1. ordered NiGe0.5Si0.5 (P21), -0.8% (001) biaxial strain: PET-OMat-S (machine-learned potential) energy relative to the unstrained cell 0.447 meV/atom, mean in-plane stress, positive in tension -0.735 GPa
2. CFeO2Sr (P4/mmm), FM state: MS2 net moment 0.2 μB per atom